Simulation summary

1. tantalum monocarbide in #225, Re dissolved, chemical-potential range limited by precipitation of the pure elements or by vacancies forming spontaneously, without other compounds as competing phases: PBEsol on r2SCAN geometries (remark: not checked against measurements) equilibrium activation energy of diffusion as an interstitial, from its most stable site (Ta-rich) 9.71 eV, equilibrium activation energy of diffusion as an interstitial, from its most stable site (C-rich) 10.14 eV
2. Al(N(CH3)2)3 adsorbed on Al/Sc-terminated Al3Sc(111) precovered with 15.3 Al per nm², in-plane cell area 2.03 nm²: r2SCAN+rVV10//rev-vdW-DF2 (remark: the same calculation in rev-vdW-DF2 missed its lab check on clean surfaces; the surface itself rearranges) adsorption energy (negative if bound) -2.54 eV, change in adsorption energy from the clean surface (positive if weaker) -0.41 eV
3. amorphous In-Ga-Zn oxide (In:Ga:Zn = 4:1:1), hydroxyl's O at interstitial H (charge +1): r2SCAN with a full core hole (remark: such values missed their lab check; a learned potential made the glass; some sites aren't minima in HSE06; some sites include a lasting rearrangement of the glass) shift of the onset of the O K-edge absorption (relative to the same atom without the defect, highest of 30 sites) 2.31 eV, scatter (1σ) of the shift of the onset of the O K-edge absorption (over 30 sites) 0.34 eV, shift of the onset of the O K-edge absorption (relative to the same atom without the defect, mean over the 4 sites where it's bonded to 2 In) 1.94 eV, shift of the onset of the O K-edge absorption (relative to the same atom without the defect, mean over the 4 sites where it's bonded to 2 In and 1 Ga) 1.94 eV, shift of the onset of the O K-edge absorption (relative to the same atom without the defect, mean over the 6 sites where it's bonded to 2 In and 1 Zn) 1.81 eV, shift of the onset of the O K-edge absorption (relative to the same atom without the defect, mean over the 11 sites where it's bonded to 3 In) 1.91 eV
4. vacant O site near the junction of Al2O3 with the (001) surface of Ge, 6.0 Å into the amorphous Al2O3 from interface 2, the lower (001) face of Ge against Al2O3, at a site bonded to 3 Al, Fermi level at the VBM of Ge, against O2 molecules: hybrid DFT (HSE06) (remark: one site in one model; not checked against measurements) formation energy (charge 0) 6.55 eV
5. reactant complex (RC) for the insertion reaction IrH(PF3)4 + SiH2 → Ir(SiH3)(PF3)4 in the gas phase, singlet spin state: r2SCAN-D4//ωB97X-D3(BJ) (remark: not checked against measurements) enthalpy at 298 K relative to the separated reactants -76.9 kJ/mol
6. surface reaction AlCl3(a) → AlCl2(a) + Cl(a) on the Al termination of θ-CuAl2(001) in the presence of preadsorbed I (6.8 atoms per nm²), in-plane cell area 1.46 nm²: harmonic transition-state theory on r2SCAN+rVV10//rev-vdW-DF2 (remark: the same calculation in rev-vdW-DF2 missed its lab check on clean surfaces' barriers; the surface itself rearranges; the saddle has no imaginary mode on a rigid slab; the layer rearranges into a higher form than its reference, and a lower one may exist; may be too fast, as any rise to the separated fragments isn't counted) log10 of the forward rate constant in s⁻¹ (200 °C) -0.9, log10 of the forward rate constant in s⁻¹ (300 °C) 1.3, log10 of the forward rate constant in s⁻¹ (400 °C) 2.8
7. indium gallium zinc oxide in #10, Zn_Ga-Va_Ga, no cation disorder, net spin moment per supercell 1 μB in charge state -1 and 0 μB in charge state -2: hybrid DFT (HSE06) (remark: one charge is never the lowest (negative U); the spin is unsure; the pair isn't bound at some charges; such values missed their lab check) relaxation energy (charge -1, from the geometry of charge -2) 1.52 eV, relaxation energy (charge -2, from the geometry of charge -1) 1.61 eV
8. gas-phase reaction Ti(CH3)Cl3 + H2O2 → Ti(OOH)Cl3 + CH4: ωB97M-V//ωB97X-D3(BJ) (remark: this method missed its lab check on transition metals' reaction enthalpies) reaction enthalpy at 298 K -159.4 kJ/mol, Gibbs energy of reaction at 100 °C and 1 bar -149.6 kJ/mol, Gibbs energy of reaction at 200 °C and 1 bar -146.7 kJ/mol, Gibbs energy of reaction at 300 °C and 1 bar -143.7 kJ/mol, Gibbs energy of reaction at 400 °C and 1 bar -140.6 kJ/mol